Compound & Space group & System & Functional & Remark & Result \\
\hline
tetragonal InLiO$_{2}$ & - & point defect Ni$_\text{Li}$, under +1.2% of biaxial strain in the (001) plane, 25% Ni & DFT (PBEsol) & doubtful: the moment doesn't fit the electron count, so bands are partly filled on this k-mesh & calculated occupied-unoccupied gap 0.000 eV \\
GaIn$_{2}$N$_{3}$ & P3m1, No. 156 & point defect Zn$_\text{Ga}$ (site 1 of 2), 1 in 6 & DFT (PBEsol) & - & calculated occupied-unoccupied gap 0.000 eV \\
In3P2Sb & P3m1 & - & HSE06 hybrid DFT & - & calculated occupied-unoccupied gap 0.171 eV \\
MoWSe$_{3}$Te & P3m1, No. 156 & point defect Se$_\text{W}^{×}$ (next to 6 Se), 36-atom cell & SCAN & - & calculated occupied-unoccupied gap 0.000 eV \\
SnGeSeTe & R3m, No. 160 & point defect I$_\text{Te}$, 1 in 7 & DFT (PBE) & - & calculated occupied-unoccupied gap 0.000 eV \\
Ge$_{3}$Si$_{5}$ & Cmm2, No. 35 & point defect Ga$_\text{Si}$ (site 2 of 3), 10% Ga & DFT-LDA & - & calculated occupied-unoccupied gap 0.000 eV \\
W$_{4}$Se$_{5}$Te$_{3}$ & P3m1, No. 156 & point defect Se$_\text{W}^{×}$ (site 2 of 4), 36-atom cell & PBE+D3(BJ) & - & calculated occupied-unoccupied gap 0.000 eV \\
GaIn$_{3}$TeSe$_{3}$ & P3m1, No. 156 & - & PBEsol+D3 & - & calculated occupied-unoccupied gap 0.103 eV \\
CSiO$_{4}$ & I4$_{1}$md, No. 109 & point defect P$_\text{O}$ (1-fold site), 1 in 16 & DFT-LDA & - & calculated occupied-unoccupied gap 0.096 eV \\
TiSiO$_{4}$ & Cmmm, No. 65 & point defect N$_\text{O}$ (next to 1 Si and 2 Ti), 1 in 16 & HSEsol & - & calculated occupied-unoccupied gap 1.650 eV; net spin magnetic moment per cell 1 Bohr magnetons; largest on-site spin moment 0.529 Bohr magnetons \\
Ga$_{4}$Se$_{3}$S & P3m1, No. 156 & point defect Si$_\text{Ga}$ (site 3 of 4), 25% Si & r2SCAN meta-GGA & - & calculated occupied-unoccupied gap 0.000 eV \\
WZ GaAs & - & point defect Bi$_\text{As}$, under -1.2% of biaxial strain in the (0001) plane, 1 in 36 & DFT-LDA & - & calculated occupied-unoccupied gap 0.000 eV \\